compound, space group, system, theory, mean Cl–Si distance (defect Cl to 2 Si neighbours) [Å]
4H-SiC, P63mc, "complex of a chlorine dopant on a carbon site and an arsenic dopant on a silicon site, 4H polytype, charge state 0, point group Cs", HSE06 at r2SCAN's lattice, 2.189